r2SCAN+rVV10 gives free-standing monolayer 1T-PtSe2 with one Pt vacancy and one adsorbed Rh atom (where the adatom comes to rest after approaching the upper face) (remark: this method missed its lab check) a Δz from the sheet mid-plane (positive upward) of 2.53 angstrom.
r2SCAN+rVV10 predicts that vacancy-compensated Gd-doped Pca2₁ Hf0.5Zr0.5O2, Gd on 6.25% of cation sites and vacancies on 1.56% of O sites (epitaxial constraint: polar phase (001), biaxial strain -2%, orientation of lowest energy for this phase, 1 SQS, Hf15Zr15Gd2O63) (remark: not checked against measurements) has a ΔE vs. polar Pca21 film of -23.9 meV per formula unit.
HSE06 ΔSCF on r2SCAN+rVV10 geometries predicts that an Al atom (in C4H10AlO; bonded to O and C, and to Si of the surface) of the adsorbed product of the step Si-H* + AlMe2(OiPr) → Si-AlMe(OiPr)* + CH4 on Si(100)-(2×1), with one H on each dimer atom (coverage 0.85 per nm²) (remark: its lab check passed, but had no case like this; its calibration, in a metal, may not carry over; the product may have lower forms) has an Al 2p3/2 binding energy (referenced to the vacuum level of the adsorbate-free surface, calibrated to one measured line) of 78.17 eV.
HSE06 on r2SCAN geometries predicts that an O atom (bonded to 1 In, 1 Ga and 1 Zn at 1.84 to 2.10 Å) in amorphous 4:2:3 indium-gallium-zinc oxide (sample 4, generated by quenching, no defect introduced) (remark: such values missed their lab check; a learned potential made the glass) has a NQCC C_Q for ¹⁷O of 4.70 MHz.
r2SCAN+rVV10 on rescaled r2SCAN geometries predicts that B trapped at a vacancy of Ni in NiAl (Pm-3m) (remark: not checked against measurements) has a log10 of the vacancy concentration per host atom required to trap 50% of the B at 100 °C of -20.4, a log10 of the vacancy concentration per host atom required to trap 50% of the B at 400 °C of -11.7 and a log10 of the vacancy concentration per host atom required to trap 50% of the B at 800 °C of -7.7.
transition-state theory on r2SCAN+rVV10 gives TaCl5 adsorbed on a full inhibitor layer of butanethiol (bound by BuSH → C4H9* + S* + ½ H2; 2.7 per nm²), less one molecule per cell, on bare W(110) slab (supercell area of 1.48 nm²) (remark: not checked against measurements; with estimated vibrations) an Arrhenius desorption activation energy of the intact molecule at 400 °C of 3.27 eV, a log10 of the desorption prefactor of the molecularly adsorbed species in s⁻¹ at 400 °C of 17.8, a log10 k_des (k_des in s⁻¹) for desorption of the intact molecule at 250 °C of -13.7, a log10 k_des (k_des in s⁻¹) for desorption of the intact molecule at 400 °C of -6.6 and a log10 k_des (k_des in s⁻¹) for desorption of the intact molecule at 550 °C of -2.2.
ωB97M-V//ωB97X-D3(BJ) predicts that the gas-phase dissociation NbEtF4⁺ → NbEtF3 + F⁺ (remark: not checked against measurements) has a D(0 K) of 13.41 eV.
ωB97M-V//ωB97X-D3(BJ) gives OH⁺ formation by elimination of neutral NH2 from gas-phase NH2OH⁺ (parent molecule: hydroxylamine) (remark: not checked against measurements) a D(0 K) of 6.59 eV.
harmonic transition-state theory on r2SCAN+rVV10//rev-vdW-DF2 gives Zn(C2H5)2F* dissociation into Zn(C2H5)F* and C2H5* on Mo(110) (remark: the same calculation in rev-vdW-DF2 missed its lab check on barriers; a bond is so stretched that an adsorbate may be little more than its pieces; only an estimate, as no saddle converged) a base-10 logarithm of the forward reaction rate constant in s⁻¹ at 200 °C of 11.0, a base-10 logarithm of the forward reaction rate constant in s⁻¹ at 300 °C of 11.2 and a base-10 logarithm of the forward reaction rate constant in s⁻¹ at 400 °C of 11.3.
r2SCAN+rVV10 predicts that polar orthorhombic (Pca21) HfO2 with Nb on 3.12% of the cation sites and N on 1.56% of the anion sites (stress-free, one quasi-random Hf31NbO63N cell) (remark: not checked against measurements) has an ε∞ (mean) of 4.84.
harmonic transition-state theory on optB88-vdW//rev-vdW-DF2 gives AlH2F* → AlH2* + F* on the Al-terminated Al3Ta(110) surface (remark: the same calculation in rev-vdW-DF2 missed its lab check on barriers) a base-10 logarithm of the forward reaction rate constant in s⁻¹ at 200 °C of 6.5, a base-10 logarithm of the forward reaction rate constant in s⁻¹ at 300 °C of 7.7, a base-10 logarithm of the forward reaction rate constant in s⁻¹ at 400 °C of 8.5, a 300 °C reverse rate constant per site at unit coverages, log10(k/s⁻¹) of 12.9 and a log10 of the reactive sticking probability at 300 °C of 0.0.
HISS predicts that interstitial H in amorphous In-Ga-Zn oxide (In:Ga:Zn = 2:1:2) (Fermi level at the conduction band minimum, against ½H2) (remark: a learned potential made the glass; the activation energy is too high, to judge by measurements) has a standard deviation over samples of the lowest formation energy plus long-range migration barrier, charge +1 of 0.16 eV.
rev-vdW-DF2 on r2SCAN+rVV10 geometries gives the reaction Si-O + NH3 → Si-NH2 + H-O of one molecule with one Si-O bond in Si28B6P4O75 model of BPSG with three B and two P for every 14 Si (attack at the Si of one SiO4 unit, 1.61 Å bond taken as typical, leaving O shared by 2 Si with a bridging angle of 150°) (remark: barely checked against measurements; the glass is a bond-switching model; other bonds change too; probably about 0.2 eV too low, to judge by coupled cluster on molecules; includes the molecule's move from another atom, where it may react more easily) an activation energy Ea from the lowest-energy pre-reaction state at the bond of 2.12 eV.
LAK on r2SCAN geometries gives a Ga atom (bonded to 4 O; 3.88 Å from the defect) at an O vacancy holding one H (charge -1; as H on metal; the missing O was bonded to 1 In and 2 Ga; nearest metals Ga at 1.9 Å, In at 2.0 Å, Ga at 2.4 Å, Ga at 3.4 Å and Ga at 3.6 Å) in amorphous In-Ga oxide (In:Ga = 1:5) (remark: such values missed their lab check; a learned potential made the glass; metals trap two of the electrons, and in HSE06 such forms are almost never as stable as charge +1) a ⁷¹Ga QCC (C_Q) of 25.9 MHz.
r2SCAN with HSE06 band edges gives an interstitial palladium atom in monoclinic gallium(III) oxide (under the most favourable growth conditions for the dopant, Δμ_Pd = 0 eV relative to the elemental phase) (remark: a lower state may be missing; not checked against measurements) an energy of formation for net charge +2 with the electron chemical potential at the VBM of -0.47 eV, an energy of formation for net charge +1 with the electron chemical potential at the VBM of 1.60 eV, an energy of formation for net charge 0 with the electron chemical potential at the VBM of 4.31 eV and a defect formation energy at mid-gap of 3.70 eV.
HSE06 ΔSCF on r2SCAN+rVV10 geometries predicts that a C atom (bonded to 3 H and Pt; one of 2 alike) of gaseous (1,5-cyclooctadiene)dimethylplatinum (PtMe2(cod)) (isolated molecule) (remark: its lab check passed, but lacked some of these elements) has a C 1s BE (vs. E_vac, one-point calibration to experiment) of 288.74 eV and a ΔEB(C 1s) relative to C bound to 4 H in CH4(g) of -2.10 eV.